Simulation summary

Compound, Symmetry, Case, Functional, Remark, net spin within the atom's Voronoi cell [electrons]
silicon-I, -, "aluminum–vacancy pair (VSi–AlSi), charge 0, spin 1/2, about C2h symmetry, nucleus: Si with 4 Si at 2.34 to 2.36 Å, 2.36 Å from the atom with the most spin, mean of 4 alike", PBEsol on HSE06 geometries, sensitive to the k-mesh, 0.019
4H-SiC, P63mc, "Co on Si's site, 4H polytype, charge -2, spin 3/2, on the hexagonal site of Si, about C3v symmetry, nucleus: Si with 4 C at 1.82 to 1.91 Å, 3.07 Å from the atom with the most spin, mean of 3 alike", DD-PBE0 on HSE06 geometries, -, 0.013
monoclinic HfO2, P21/c, "Ru on Hf's site, charge -1, spin 1/2, about C1 symmetry, nucleus: Hf with 7 O at 2.04 to 2.24 Å, 3.15 Å from the atom with the most spin", PBEsol on HSE06 geometries, -, 0.002